bare Pt(111), one impact of a neutral 14.3 eV Xe atom, incident at 45° from the normal, on a line that passes 0.70 Å from Pt at the top and 1.57 Å from Pt at the top, slab at 0 K, depths below the host's highest atom, negative above it; r²SCAN molecular dynamics (remark: one trajectory, not a mean); depth of the projectile (at 1.3 fs): -4.26 Å; depth of the projectile (at 16.5 fs): -3.77 Å; depth of the projectile (at 30.6 fs): -3.30 Å; depth of the projectile (at 44.8 fs): -2.84 Å; depth of the projectile (at 59 fs): -2.39 Å; depth of the projectile (at 73.8 fs): -1.95 Å
graphite (0001) substrate, one impact of a neutral 14 eV Ar atom, incident at 45° from the normal, on a line that passes 1.90 Å from C at the top and 1.47 Å from C at the top, slab at 0 K, depths below the host's highest atom, negative above it; r²SCAN molecular dynamics (remark: one trajectory, not a mean); depth of the projectile (at 1.3 fs): -3.38 Å; depth of the projectile (at 9.2 fs): -2.92 Å; depth of the projectile (at 17.2 fs): -2.47 Å; depth of the projectile (at 25.5 fs): -2.04 Å; depth of the projectile (at 34.8 fs): -1.71 Å; depth of the projectile (at 39.1 fs): -1.63 Å
F-terminated Si(100)-(2×1) (one F per dimer atom), one impact of a neutral 50 eV Ar atom, incident along the normal, on a line that passes 1.31 Å from Si 2.5 Å below the top and 0.63 Å from Si 3.9 Å below the top, slab at 0 K, depths below the host's highest atom, negative above it; r²SCAN molecular dynamics (remark: one trajectory, not a mean); depth of the projectile (at 0.8 fs): -3.99 Å; depth of the projectile (at 5 fs): -3.34 Å; depth of the projectile (at 9.2 fs): -2.69 Å; depth of the projectile (at 13.4 fs): -2.04 Å; depth of the projectile (at 17.7 fs): -1.39 Å; depth of the projectile (at 21.9 fs): -0.74 Å
pristine tungsten (100) surface, one impact of a neutral 15 eV He atom, incident along the normal, on a line that passes 0.70 Å from W at the top and 1.64 Å from W 1.5 Å below the top, slab at 0 K, depths below the host's highest atom, negative above it; r²SCAN molecular dynamics (remark: one trajectory, not a mean); depth of the projectile (at 13.9 fs): -0.79 Å; depth of the projectile (at 16.6 fs): -0.86 Å; depth of the projectile (at 24.4 fs): -1.32 Å; depth of the projectile (at 32 fs): -2.03 Å; depth of the projectile (at 39.5 fs): -2.82 Å; depth of the projectile (at 46.9 fs): -3.64 Å